compound, system, theory, remark, Bader charge of Rh (ground state) [e], "Bader charge of Rh (with the core hole, counting its charge) [e]"
adsorbate-free Rh(111), "surface Rh atom (bonded to 9 Rh, and to C and Ga of the adsorbate; 0.2 Å above the adsorbate-free surface's top heavy atom) beside reacted GaEt3 (split into C2H5Ga (on Rh) and 2 × C2H5 (on Rh)), adsorption density 1.01 nm⁻²", r2SCAN on r2SCAN+rVV10 geometries, other products may be lower, -0.02, -0.12